{"compound": "fluorine interstitial in the subsurface region of tetragonal WSi2(112) (Si-terminated)", "system": "least tightly bound of 4 adsorbed F per cell (4.8 per nm²), incorporated at its most favorable site up to 2.15 Å into the slab, with the others kept on the surface", "method": "r2SCAN+rVV10 on rescaled rev-vdW-DF2 geometries", "remark": "the same calculation in rev-vdW-DF2 missed its lab check on pure metals; a host atom moved far off its site", "energy difference ΔE with respect to F at the surface adsorption site [eV]": 4.13}